Calculated properties

Q: What does RPBE//rev-vdW-DF2 give for the reaction Al(CH3)ClF* → Al(CH3)Cl* + F* on Al/Ru-terminated RuAl(110) (remark: this method puts whole depositions too far uphill)?
A: The reaction energy (each species adsorbed separately) is 0.61 eV.

Q: What does rev-vdW-DF2 give for the reaction HiPr-amd* → iPr-amd* + H* on Al-terminated NiAl(100) (HiPr-amd: N,N'-diisopropylacetamidine, iPr-amd: N,N'-diisopropylacetamidinate) (remark: not checked against measurements)?
A: The reaction energy (each species adsorbed separately) is -0.49 eV.

Q: What does optB88-vdW//rev-vdW-DF2 give for the surface reaction O3_ads → O2_ads + O_ads on Ir(111) with 2.9 × 10¹⁴ cm⁻² of preadsorbed PF3 (supercell area of 1.03 nm²) (remark: not checked against measurements; a stray imaginary mode, so a lower structure may lie near; an adsorbed state may be short-lived; it may split as it lands)?
A: The reaction energy (each species adsorbed separately) is -2.09 eV.

Task: estimate the ωB97M-V//r²SCAN+rVV10 result for the ligand transfer F* + NbCl5 → Cl* + NbFCl4, which hands Cl to a top Zn atom (originally bonded to 5 F) on ZnF2 (110) surface (1.65 nm² supercell) (remark: not checked against measurements; the product has a lower form).
Answer: reaction energy (from the most strongly bound state found to the separated products) 2.01 eV

Task: estimate the RPBE//rev-vdW-DF2 result for CH3N* → CH3* + N* on Pt(111) (remark: not checked against measurements).
Answer: reaction energy (each species adsorbed separately) 0.40 eV

Q: What does HSE06-D3(BJ)//r²SCAN+rVV10 with a ωB97M-V cluster correction give for the etch step H(g) → H (on the site's neighbour Si), with the surface's Si-Si parted (the first reaction of H• near the Si-Si back bond of (*Si)2(*SiH)SiH; biaxially strained by +2%) on Si(100)-(2×1), with one H on each dimer atom (1.23 nm² cell) (remark: not checked against measurements)?
A: The reaction energy (from the separated reactants to the product) is -1.02 eV.

Task: estimate the rev-vdW-DF2 result for the surface reaction HCOOH_ads → COOH_ads + H_ads on Rh(211) with 9.4 × 10¹⁴ cm⁻² of preadsorbed CO (supercell area of 1.07 nm²) (remark: not checked against measurements; the layer rearranges into a higher form than its reference, and a lower one may exist).
Answer: reaction energy (each species adsorbed separately) 0.13 eV

Task: estimate the optB88-vdW//rev-vdW-DF2 result for SiH3Cl* dissociation to SiH2Cl* and H* on the Ni/Si-terminated NiSi(111) surface at a preadsorbed CH2CHCH2 coverage of 1.7 nm⁻² (supercell area of 1.16 nm²) (remark: not checked against measurements).
Answer: reaction energy (each species adsorbed separately) -1.24 eV

Q: What does RPBE//rev-vdW-DF2 give for the reaction Al(dmap)(CH3)* → Al(dmap)* + CH3* on Al-terminated Ni2Al3(10-11) (dmap: 1-dimethylamino-2-propoxide) (remark: this method puts whole depositions too far uphill)?
A: The reaction energy (each species adsorbed separately) is -0.12 eV.

Task: estimate the rev-vdW-DF2 result for the reaction SiH3Br* → SiH3* + Br* on Sc/Si-terminated ScSi(010) (axes c < a < b) (remark: not checked against measurements).
Answer: reaction energy (each species adsorbed separately) -1.20 eV

Task: estimate the rev-vdW-DF2//r²SCAN+rVV10 result for the etch step F2(g) → F (on a further Si) + F (on the site's own Si), with the surface's Ge-Si (the named bond) parted, and Ge-H formed (the first reaction of F2 near the Si-Ge back bond of (*Ge)2(*GeH)SiH) on H-terminated Si0.5Ge0.5(100)-(2×1) with one H per dimer atom (near the site: one Ge that starts bonded to Si at 2.39, Si at 2.40, Si at 2.44 and Ge at 2.45 Å, 1.22 nm² cell) (remark: not checked against measurements; one random arrangement of the alloy).
Answer: reaction energy (from the separated reactants to the product) -5.71 eV

Q: What does RPBE//r²SCAN+rVV10 give for the etch step *OH + *OH → *O + H2O(g) (H2O forming from OH and a neighbouring OH; once the site has reacted with 2 HF) on bare (100) facet of NiO (1.38 nm² supercell) (remark: not checked against measurements; no Hubbard U; the initial surface may have a lower form; the reference surface relaxed to a lower form)?
A: The reaction energy (to the separated products) is 0.77 eV.

Q: What does HSE06-D3(BJ)//r²SCAN+rVV10 with a CCSD(T) cluster correction give for the etch step (*O)SiF3 + *Si-F → *O-*Si + SiF4(g) (SiF4 leaving, with a neighbour's F; once the site has reacted with 2 HF) on SiO2 (amorphous, F coverage 4.1 nm⁻²) (reaction site: Si, initial bonds to F: 1.56, 1.57 and 1.57 Å, to O: 1.60 Å, bond broken: 1.60 Å, cell area: 1.45 nm²) (remark: not checked against measurements; one patch of a glass that a learned potential made; one site of one small amorphous model; the surface is metastable, as it has a lower form)?
A: The reaction energy (to the adsorbed products, before desorption) is 2.18 eV.

Task: estimate the RPBE//rev-vdW-DF2 result for SiH4(ads) → SiH3(ads) + H(ads) on RhSi(011) (MnP structure, b < a < c), Si termination, Si precoverage 15.2 nm⁻² (supercell area of 1.58 nm²) (remark: not checked against measurements).
Answer: reaction energy (each species adsorbed separately) -1.06 eV

Q: What does RPBE//rev-vdW-DF2 give for SiH3CH3(ad) → SiH2CH3(ad) + H(ad) on RuSi(110) (CsCl prototype, Ru/Si-terminated) with CH3 precoverage 8.2 nm⁻² (supercell area of 0.97 nm²) (remark: not checked against measurements; the surface itself rearranges; the layer rearranges into a higher form than its reference, and a lower one may exist)?
A: The reaction energy (each species adsorbed separately) is -0.06 eV.

Task: estimate the optB88-vdW//rev-vdW-DF2 result for NH3* + I* → NH2* + HI* on W(110) (remark: not checked against measurements).
Answer: reaction energy (each species adsorbed separately) 1.53 eV

Task: estimate the r²SCAN+rVV10//rev-vdW-DF2 result for the surface reaction HCOOH_ads → CHOH_ads + O_ads on Mo(321) with 9.0 × 10¹⁴ cm⁻² of preadsorbed CO (supercell area of 1.11 nm²) (remark: not checked against measurements; the surface itself rearranges; the layer rearranges into a higher form than its reference, and a lower one may exist; the layer has a lower arrangement that the search missed; the search may have missed a lower arrangement of the layer).
Answer: reaction energy (each species adsorbed separately) -0.82 eV

Task: estimate the RPBE//r²SCAN+rVV10 result for the etch step Br2(g) → 2 Br (each on 1 Cu), with the surface's Cu-Cu formed, and Cu-Cu and Cu-Cu parted (Br2 breaking its Br-Br bond) on unpassivated Cu2O(111) surface (cell area 1.24 nm²) (remark: not checked against measurements; the surface is metastable, as it has a lower form).
Answer: reaction energy (from the separated reactants to the product) -2.68 eV

Q: What does rev-vdW-DF2//r²SCAN+rVV10 give for the etch step (*C)SiH3 + *Si-H → *C-*Si + SiH4(g), where the two that stay were already bonded before the step (SiH4 leaving, with a neighbour's H; once the site has reacted with 2 H2) on H-terminated 4H-SiC(0001) (one H per surface Si atom) (cell area 0.98 nm²) (remark: r2SCAN+rVV10 missed its lab check on desorption; may include the relief of strain in an etched pit; on the hexagonally stacked one of this polytype's two terraces)?
A: The reaction energy (to the separated products) is 1.11 eV.

Task: estimate the rev-vdW-DF2//r²SCAN+rVV10 result for the ligand transfer Cl* + Sn(acac)2 → acac* + SnCl(acac), which hands acac to a top Zn atom (originally bonded to 4 Cl) on (100) crystal face of the δ form of ZnCl2 (1.82 nm² supercell) (remark: not checked against measurements; the product has a lower form).
Answer: reaction energy (from the separated reactants to the separated products) 0.39 eV

Q: What does r²SCAN+rVV10//rev-vdW-DF2 give for the reaction H2O* + O* → 2 OH* on Si-terminated HfSi(210) (axes b < c < a) (remark: not checked against measurements)?
A: The reaction energy (each species adsorbed separately) is 0.29 eV.

Q: What does optB88-vdW//rev-vdW-DF2 give for the HCOOH* → COOH* + H* step on the (10-15) facet of Ru precovered with 1.2 DMPD per nm² (1.69 nm² cell, dmpd: 2,4-dimethylpentadienyl) (remark: not checked against measurements)?
A: The reaction energy (each species adsorbed separately) is -0.51 eV.

Q: What does rev-vdW-DF2 give for the reaction Ti(NH3)Cp2* → Ti(NH2)Cp2* + H* on N/Ti-terminated TiN(100) (remark: this method puts whole depositions too far uphill)?
A: The reaction energy (each species adsorbed separately) is -0.70 eV.

Q: What does RPBE//rev-vdW-DF2 give for the reaction HfH(cyclo[CCHCHCHCH])(NH)Cl* → HfH(cyclo[CCHCHCHCH])Cl* + NH* on Hf/N-terminated HfN(100) (remark: this method puts whole depositions too far uphill)?
A: The reaction energy (each species adsorbed separately) is 0.80 eV.

Q: What does RPBE//rev-vdW-DF2 give for the surface reaction SiH3CH3(ads) → CH3(ads) + SiH3(ads) on Co/Si-terminated CoSi(100) with preadsorbed Si at a coverage of 13.7 nm⁻² (supercell area of 1.17 nm²) (remark: not checked against measurements)?
A: The reaction energy (each species adsorbed separately) is -1.31 eV.

Task: estimate the r²SCAN+rVV10//rev-vdW-DF2 result for the surface step Si(CH3)3* → Si(CH3)2* + CH3* on aluminum/copper-terminated η2-CuAl(001), cell axes b < c < a (remark: not checked against measurements).
Answer: reaction energy (each species adsorbed separately) 0.06 eV

Q: What does r²SCAN+rVV10//rev-vdW-DF2 give for the reaction Al(C2H5)* → Al* + C2H5* on Al-terminated D023-ZrAl3(110) (remark: this method puts whole depositions too far uphill)?
A: The reaction energy (each species adsorbed separately) is 0.21 eV.

Task: estimate the HSE06-D3(BJ)//r²SCAN+rVV10 result for the ligand transfer F* + TiCl4 → Cl* + TiFCl3, which hands Cl to the added Al atom (originally bonded to 5 F; already with 2 Cl in place of as many F) on α-AlF3 (01-12) surface with one additional AlF3 unit on it (1.92 nm² supercell) (remark: not checked against measurements; other bonds change too; the product has a lower form).
Answer: reaction energy (from the separated reactants to the separated products) 0.84 eV and desorption energy of the gaseous product 2.05 eV

Task: estimate the optB88-vdW//rev-vdW-DF2 result for the surface reaction cyclo[CH(SiH3)CHCHCHCH]* -> cyclo[CH(SiH2)CHCHCHCH]* + H* on the (110) face of tetragonal MoSi2, Mo/Si-terminated (remark: not checked against measurements).
Answer: reaction energy (each species adsorbed separately) -0.06 eV

Q: What does RPBE//rev-vdW-DF2 give for the C2H5* → CH3CH* + H* step on a θ-CuAl2(101) slab with mixed Al/Cu termination (remark: not checked against measurements)?
A: The reaction energy (each species adsorbed separately) is 0.70 eV.

Task: estimate the r²SCAN+rVV10//rev-vdW-DF2 result for the reaction Co(tmeda)* → Co* + tmeda* on Co/Si-terminated CoSi2(110) (tmeda: tetramethylethylenediamine) (remark: this method puts whole depositions too far uphill).
Answer: reaction energy (each species adsorbed separately) -0.50 eV

Task: estimate the RPBE//rev-vdW-DF2 result for bond scission in adsorbed SiHCH3 yielding SiCH3* + H* on the Si/Ti-terminated (131) plane of the C54 polymorph of TiSi2 (Miller indices for a < b < c) (remark: not checked against measurements).
Answer: reaction energy (each species adsorbed separately) 0.09 eV